Simulation summary

compound; symmetry; functional; result
Cr4ZnCu3O12; Im-3; r2SCAN+U; "mean atoms-in-molecules (AIM) basin volume for Cu 8.7 Å3; mean atoms-in-molecules (AIM) basin volume for Zn 9.9 Å3; mean atoms-in-molecules (AIM) basin volume for Cr 6.9 Å3; mean atoms-in-molecules (AIM) basin volume for O 10.2 Å3"
Cu6MgOF11; P1; r2SCAN+U; E_f -1.93 eV/atom
Y6Si5; Ibam; r2SCAN; E_f -0.74 eV/atom
Sc2Y2Ge2N; I4/mmm; r2SCAN; "volume scaling exponent of the magnetic moment 1.27; B 98.6 GPa"
Sn2Bi; Fmmm; r2SCAN+rVV10; "optical dielectric constant (real part, 633 nm) -35; imaginary dielectric function ε2(633 nm) 18"
AgLi2SbBr6; R3; r2SCAN+rVV10; "average Li Bader charge 0.91 e; average Ag Bader charge 0.55 e; average Sb Bader charge 1.42 e; average Br Bader charge -0.63 e"
MoNbZr; Imma; r2SCAN; "ε2^inter(0.5 eV) 89; ε2^inter(0.75 eV) 56; ε2^inter(1 eV) 41; ε2^inter(1.25 eV) 38; ε2^inter(1.5 eV) 39; ε2^inter(2 eV) 38"
BeK2O2; P21/c; HSE06; theoretical energy gap 4.64 eV
In3CuPt4Ba2; P-4m2; r2SCAN; "average Ba Bader charge 1.33 e; average Pt Bader charge -1.11 e; average Cu Bader charge 0.09 e; average In Bader charge 0.56 e"
SnZn4Mg5; P4/mmm; r2SCAN; theoretical band gap with SOC 0.00 eV
AgK2GeCl5; Cmc21; r2SCAN+rVV10; V/N 26.8 Å³/atom
RhNi4Sc; F-43m; r2SCAN; "m(Sc) -0.13 μ_B; m(Ni) 0.63 μ_B; m(Rh) 0.61 μ_B"